Computed values

Crystal; System; Method; Remark; ⁹¹Zr dipolar hyperfine term T (A∥ = a_iso + 2T) [MHz]
monoclinic ZrO2; (Cl_O–F_O) defect complex, charge -1, spin 1/2, on the O site with 3 Zr at a mean 2.09 Å and the O site with 3 Zr at a mean 2.09 Å, about C1 symmetry, nucleus: Zr with 7 O at 2.06 to 2.26 Å, 3.19 Å from the atom with the most spin; r2SCAN on HSE06 geometries; "hardly checked against measurements for such a metal; this charge is never the stable one; the orbital term is left out, and may be large; the isotropic part lacks core polarization; in a test radical the isotropic part was over 25% off the all-electron value"; -5.23